Calculated properties

We ran rev-vdW-DF2 on the reaction Ir(hfac)(CO)2* → Ir(hfac)(CO)* + CO* on Ir(111) precovered with 5.6 NH per nm² (1.61 nm² cell, hfac: hexafluoroacetylacetonate) (remark: the layer has a lower arrangement that the search missed; the barrier may be too high, as the path starts above the reactants' lowest state; counts from the reactant's rearranged layer; the top may be too high, as its layer is in a higher form than the reactant's; the search may have missed a lower arrangement of the layer) and found that its stretched Ir-C bond length in the TS geometry (bond breaking) is 2.79 Å, its imaginary frequency of the transition state (magnitude, rigid slab) is 201 cm^-1, its transition-state net Bader charge of the adsorbate is -0.69 e and its ZPE difference between transition state and initial state is -0.03 eV.